zinc-blende GaAs (space group F-43m), vacancy of As next to a vacancy of Ga, charge -1, spin 1/2, about Cs symmetry, nucleus: As with 4 Ga at 2.45 to 2.46 Å, 6.22 Å from the atom with the most spin by r2SCAN on HSE06 geometries (remark: this charge is never the stable one) → ⁷⁵As nuclear quadrupole coupling constant -3.50 MHz, atomic spin population (Voronoi partitioning) 0.016 electrons
α-quartz SiO2 (space group P3221), As on Si's site next to B on Si's site, charge +1, spin 1/2, about C1 symmetry, nucleus: As with 4 O at 1.66 to 1.68 Å, part of the defect, 3.92 Å from the atom with the most spin by DD-PBE0 on HSE06 geometries (remark: HSE06, which gave the structure, may spread the hole too far) → ⁷⁵As nuclear quadrupole coupling constant -38.3 MHz, atomic spin population (Voronoi partitioning) -0.001 electrons